First-principles data

Formula & Symmetry & System & Theory & Calculated largest gap near EF [eV] & Calculated E_LUMO − E_HOMO [eV] & experimental value \\
\hline
SbSI & Pnma & - & HSE06@PBE & 2.283 & 2.283 & optical gap 1.95 eV (paraelectric, 300 K, optical absorption edge) \\
ordered K0.5Na0.5LiSe & P4mm & neutral K-on-Na antisite defect (K(Na)), 24-atom cell & AM05 & 2.296 & 2.296 & - \\